First-principles data

[WC] WVC2 in Pmm2, No. 25: computed E_gap = 0.00 eV
[r²SCAN] Ca4SiGeO8 in F222: computed E_gap = 4.56 eV